substitutional F on the O site in amorphous In-Ga-O (In:Ga = 1:2), E_F at the conduction band edge, referenced to half the total energies of F₂ and O₂
functional: HSE06
remark: a learned potential made the glass; not checked against measurements; some sites trap no further electrons; some of its traps are shallow in r2SCAN, and may ionise in a larger cell
standard deviation over sites of the formation energy (charge -1): 0.65 eV

H_i in amorphous Ga₂O₃, E_F = E_CBM, μ = ½E(H₂)
functional: HISS
remark: a learned potential made the glass; not checked against measurements
standard deviation over sites of the formation energy (charge +1): 0.23 eV
standard deviation over sites of the formation energy (charge -1): 0.39 eV
standard deviation over sites of the formation energy (charge -1, counting only the hydride at -1): 0.41 eV